DFT results

When Li2CuF4 in P21/c is calculated with PBE+U (remark: doubtful), the average electron effective mass is 5.46 m_e. We ran GGA-PBE on cubic perovskite calcium metastannate in Pm-3m, #221 and found that its average electron effective mass is 0.20 m_e. When Pb2HfZrO6 in I4/m, #87 is calculated with GGA-PBEsol, the average electron effective mass is 0.29 m_e. We ran GGA-PBE on Sr3Ti2SnO9 in P4/mmm, #123 (-2.4% uniaxial strain along [001], other dimensions held) and found that its average electron effective mass is 0.61 m_e. We ran GGA-PBE on TiRuTe in F-43m (+1.5% biaxial strain in the (111) plane) and found that its average electron effective mass is 0.67 m_e. When InAlO3 in R32, #155 is calculated with GGA-PBEsol, the average electron effective mass is 0.26 m_e. When CsTlAs2F12 in P-1 (-2.4% biaxial strain in the (001) plane) is calculated with GGA-PBEsol, the average electron effective mass is 1.11 m_e. We ran GGA-PBE on AlBN2 in Cm and found that its average electron effective mass is 0.76 m_e. When an atomically thin sheet of indium(II) selenide (-1.2% uniaxial strain in its plane, at right angles to a shortest lattice vector) is calculated with GGA-PBEsol, the average electron effective mass is 0.17 m_e. We ran LDA on Cd2Zn3S3Se2 in R3m, #160 (+0.8% biaxial strain in the (0001) plane) and found that its average electron effective mass is 0.11 m_e. When MgSc6HfO12 in C2, #5 (-1% biaxial strain in the (001) plane) is calculated with PW91, the average electron effective mass is 0.80 m_e. We ran LDA on Cs2FeGaS4 in C2 (+3% biaxial strain in the (001) plane, other dimensions held) and found that its average electron effective mass is 3.48 m_e.